When Cu₃HgTe₂ (C2/m) is calculated with r2SCAN+rVV10, the formation energy is -0.04 eV per atom. When the (0 0 1) facet of La₃Ni₄O₂P₄ (I4/mmm) (NM calculation) is calculated with PBEsol (remark: perhaps lowered by a distortion), the surface energy is 1.31 J/m². We ran r2SCAN on the (111) surface of Zr2Co3Ni4 (Fmmm) and found that its surface energy is 2.41 J/m². When the (100) surface of Co6Sn2B (Fm-3m) is calculated with r2SCAN, the work function is 4.39 eV. We ran r2SCAN on FeN₁₂Zr₂₃ (Pmm2) and found that its magnetic moment is 0.00 μB per atom. When RuSSe (P2₁3) is calculated with DD-r2SCANH with spin-orbit coupling, the excess of the least direct gap over the band gap by DD-r2SCANH is 0.31 eV. When CrCu₃Te₄ (P-43m) is calculated with r2SCAN, the shear modulus is 16 GPa and the Young's modulus is 41 GPa. When Bi₅NaO₈ (P-1) is calculated with r2SCAN, the formation energy is -1.33 eV per atom. When CaCdP₄Si₂ (I-4) is calculated with r2SCAN, the volume is 21.9 Å³ per atom. When Cd₈Cu₁₆Sn₇Te₃₂Ti (I-42m) is calculated with r2SCAN+rVV10, the density is 6.04 g/cm³, the energy above competing phases is 28 meV/atom and the cohesive energy is 3.14 eV/atom. When the (0 1 0) facet of AgGe₂Te₃ (Immm) is calculated with r2SCAN+rVV10, the surface energy is 0.42 J/m². When Bi₄Ce₃Pd₃ (I-43d) is calculated with r2SCAN+rVV10 (remark: the magnetic order is undecided), the magnetic moment is 0.08 μB per atom.